Calculated properties

[HSE06+D3] (SOF3)(PF6) in Pnma: ΔHf = -2.2 eV atom⁻¹
[r²SCAN] Ti2Zn2In in Cmmm: ΔHf = -0.2 eV atom⁻¹
[r²SCAN+rVV10] Pb4TiO6 in Cc, monoclinic: computed bandgap energy = 2.6 eV
[r²SCAN] Ba2Ta2O7 in Fd-3m, cubic: magnetic moment = 0.0 μB per atom
[rev-vdW-DF2] SrBi2Se4 in R-3m: magnetic moment = 0.0 μB per atom
[r²SCAN] rock-salt MgS in Fm-3m, cubic: ΔHf = -1.7 eV atom⁻¹ [lab value: formation enthalpy = -346 kJ/mol (rock salt)]
[r²SCAN] Ga3AlN4 in Pm, (010) surface: surface energy per unit area = 2.1 J/m^2
[PBEsol+DMFT at 600 K with a fixed double counting, paramagnetic] MnNi3Ge2 in P6_3/mmc, hexagonal: band gap of the paramagnetic state from DMFT = 0.0 eV, largest equal-time local moment along one axis in DMFT = 3.60 μB, maximum persistent local moment μ_loc (one Cartesian component, paramagnetic DMFT) = 3.42 μB